First-principles data

formula  case  method  remark  binding energy Eb of the zirconium 3d5/2 level with respect to the vacuum level of the surface without adsorbates (calibrated to one measured line) [eV]
hydroxylated monoclinic ZrO2(001) surface (7.5 bridging OH/nm²)  Zr atom (in C9H17N2Zr; bonded to 2 N and 5 C, and to 3 O of the surface) of the adsorbed product of the step O-H* + ZrCp(NMe2)3 → O-Zr(C5H5)(NMe2)2* + HNMe2, surface coverage 0.93 nm⁻²  HSE06 ΔSCF on r2SCAN+rVV10 geometries  its lab check passed, but had no case like this; its calibration, in a metal, may not carry over; the product may have lower forms; less sure for a transition metal in a compound  186.01
HfO2(-111) (monoclinic, hydroxylated, 2.3 terminal OH + 2.3 bridging OH + 2.3 H2O per nm²)  Zr atom (in C9H17N2Zr; bonded to 2 N and 5 C, and to 2 O of the surface) of the adsorbed product of the step O-H* + ZrCp(NMe2)3 → O-Zr(C5H5)(NMe2)2* + HNMe2, surface coverage 0.76 nm⁻²  r2SCAN ΔSCF on r2SCAN+rVV10 geometries  its lab check passed, but had no case like this; its calibration, in a metal, may not carry over; the product may have lower forms; less sure for a transition metal in a compound  185.49
bare β-Si3N4(0001)  Zr atom (bonded to 3 N and C, and to 3 N of the surface) of intact adsorbed ZrCp(NMe2)3, coverage 0.67 per nm²  HSE06 ΔSCF on r2SCAN+rVV10 geometries  its lab check passed, but had no case like this; the surface is metastable, as it has a lower form; partly dissociated, with a bond stretched by over 18%; its calibration, in a metal, may not carry over; less sure, as electrons probably drifted into a level that the hole pulls down; less sure for a transition metal in a compound  187.20
p(2×2) asymmetric-dimer reconstruction of clean Ge(100)  Zr atom (in Cl3Zr; bonded to 3 Cl, and to 3 Ge of the surface) of the adsorbed product of the step ZrCl4 → ZrCl3* + Cl*, surface coverage 0.78 nm⁻²  r2SCAN ΔSCF on r2SCAN+rVV10 geometries  its lab check passed, but had no case like this; its calibration, in a metal, may not carry over; the product may have lower forms; less sure, as electrons probably drifted into a level that the hole pulls down; less sure for a transition metal in a compound  185.59